Mg5In in Amm2, (100) surface, 9.7 Å film by HSE03 (remark: doubtful: it includes the strain energy of another functional's geometry) -> E_surf 0.69 J m-2
tetragonal AgY3Zn2 in P4/mmm, #123, (101)-oriented surface, 13.4 Å film by DFT (LDA) (remark: doubtful: it includes the strain energy of another functional's geometry) -> E_surf 1.46 J m-2
hexagonal FrScSe2 in P63/mmc, #194, (11-20)-oriented surface, 8.0 Å film by DFT-r2SCAN -> E_surf 0.32 J m-2
tetragonal BiN2U2 in I4/mmm, #139, (101)-oriented surface, 7.4 Å film by DFT (LDA) (remark: doubtful: it includes the strain energy of another functional's geometry) -> E_surf 1.53 J m-2
hexagonal GeHf6Sn2 in P-62m, #189, (10-10)-oriented surface, 13.1 Å film by DFT-HSE06 (remark: doubtful: it includes the strain energy of another functional's geometry) -> E_surf 1.98 J m-2
monoclinic Fe2NiSe4 in C2/m, #12, (001)-oriented surface, 10.4 Å film by PET-OMat-S (machine-learned potential) -> E_surf 0.99 J m-2
orthorhombic Cu2FePt3 in Cmmm, #65, (010)-oriented surface, 11.7 Å film by DFT-HSE06 (remark: doubtful: it includes the strain energy of another functional's geometry) -> E_surf 1.97 J m-2
orthorhombic GaPd2Y in Pnma, #62, (001)-oriented surface, 8.3 Å film by optPBE-vdW (remark: doubtful: it includes the strain energy of another functional's geometry) -> E_surf 1.34 J m-2
orthorhombic BNi2Pd in Cmcm, #63, (001)-oriented surface, 13.3 Å film by DFT-HSE06 (remark: doubtful: it includes the strain energy of another functional's geometry) -> E_surf 1.92 J m-2
orthorhombic O2Sn in Pnma, #62, (001)-oriented surface, 16.9 Å film by r²SCAN+D3(BJ) -> E_surf 1.04 J m-2
orthorhombic AsLi2NaO4 in Pmn21, #31, (110)-oriented surface, 8.4 Å film by r²SCAN+rVV10 (remark: doubtful: it includes the strain energy of another functional's geometry) -> E_surf 0.63 J m-2
PbO2 in Pnma, (100) surface, 4.1 Å film by HSEsol+SOC (remark: doubtful: it includes the strain energy of another functional's geometry) -> E_surf 0.63 J m-2
orthorhombic FeGeTa in Pnma, #62, (010)-oriented surface, 7.6 Å film by TM (remark: doubtful: it includes the strain energy of another functional's geometry) -> E_surf 2.71 J m-2
AgCuAl2Se4 in I-42m, (100) surface, 11.2 Å film by DFT-r2SCAN -> E_surf 0.97 J m-2
BaAsF in C2/m, (010) surface, 4.5 Å film by vdW-DF3-opt1 (remark: doubtful: it includes the strain energy of another functional's geometry) -> E_surf 0.46 J m-2
orthorhombic Cu2YZn in Pnma, #62, (100)-oriented surface, 3.4 Å film by r²SCAN+SOC -> E_surf 1.43 J m-2
monoclinic Ge2Lu2O7 in C2/m, #12, (110)-oriented surface, 5.4 Å film by DFT-r2SCAN -> E_surf 1.18 J m-2
monoclinic AgIIn2Te3 in Cm, #8, (010)-oriented surface, 8.9 Å film by DFT-HSE06 (remark: doubtful: it includes the strain energy of another functional's geometry) -> E_surf 0.29 J m-2
monoclinic Ag4Cu3 in C2/m, #12, (001)-oriented surface, 22.6 Å film by DFT-HSE06 (remark: doubtful: it includes the strain energy of another functional's geometry) -> E_surf 0.90 J m-2
hexagonal MgPtSc in P-62m, #189, (10-10)-oriented surface, 18.4 Å film by DFT-r2SCAN -> E_surf 1.30 J m-2
L12 Ni3Ge in Pm-3m, (111) surface, 10.2 Å film by DFT-PBEsol -> E_surf 1.95 J m-2
tetragonal Co3Ga2 in P4/mmm, #123, (110)-oriented surface, 4.0 Å film by DFT-HSE06 (remark: doubtful: it includes the strain energy of another functional's geometry) -> E_surf 1.03 J m-2
Mn4AuC2As in P-6m2, (11-20) surface, 4.4 Å film by DFT-HSE06 (remark: doubtful: it includes the strain energy of another functional's geometry) -> E_surf 1.23 J m-2
WMo2O6 in P42/mnm, (100) surface, 7.4 Å film by PET-MAD-S 1.6 (machine-learned potential) -> E_surf 1.38 J m-2
ScZr2In3 in Cmmm, (010) surface, 13.3 Å film by DFT-r2SCAN -> E_surf 1.39 J m-2
orthorhombic Pd2W in Immm, #71, (100)-oriented surface, 4.1 Å film by DFT-HSE06 (remark: doubtful: it includes the strain energy of another functional's geometry) -> E_surf 2.43 J m-2
monoclinic Cs2S4SrZn2 in C2/m, #12, (010)-oriented surface, 6.1 Å film by HISS (remark: doubtful: it includes the strain energy of another functional's geometry) -> E_surf 0.55 J m-2
trigonal C2Ge2Nb3Ti in P3m1, #156, (11-20)-oriented surface, 4.7 Å film by r²SCAN+SOC (remark: doubtful: it includes the strain energy of another functional's geometry) -> E_surf 2.27 J m-2
InGa4AlSb6 in Cm, (010) surface, 19.6 Å film by DFT-PBEsol -> E_surf 0.46 J m-2
La2Ni3Si2 in C2/m, (001) surface, 11.9 Å film by DFT-PBEsol -> E_surf 1.55 J m-2
tetragonal AlZn3 in P4/mmm, #123, (110)-oriented surface, 5.9 Å film by MACE-MPA-0 (machine-learned potential) -> E_surf 0.76 J m-2
Ti2TaSn in P4/mmm, (110) surface, 9.6 Å film by DFT-r2SCAN -> E_surf 1.74 J m-2